Calculated properties

TaCr2Ga [P4/mmm, No. 123] was studied in PET-OMat-S (machine-learned potential), where its bulk modulus B0 equals 144 GPa.

Al6NP3As2 [Pm] was studied in MACE-MPA-0+D3(BJ) (machine-learned potential), where its bulk modulus B0 equals 100 GPa.

Within DFT (PBEsol), Y2Cr2C3 [C2/m, No. 12] is found to have a bulk modulus B0 of 168 GPa.

Re3Pt12Cu [P4/mmm, No. 123] was studied in r2SCAN meta-GGA, where its bulk modulus B0 equals 286 GPa.

Within N12, ordered Cd0.5Zn0.5S [P4/mmm, No. 123] is found to have a bulk modulus B0 of 84 GPa.

KInI3 [R3, No. 146] was studied in PET-MAD-S 1.6+D3(BJ) (machine-learned potential), where its bulk modulus B0 equals 15 GPa.

Ti2Ta2N3 [I4/mmm] was studied in PET-OMat-S (machine-learned potential), where its bulk modulus B0 equals 277 GPa.

Within DFT (PBEsol), Ac2SeTeH2 [P-3m1, No. 164] (lattice fixed to that of Ac2SeTeF2) is found to have a bulk modulus B0 of 52 GPa.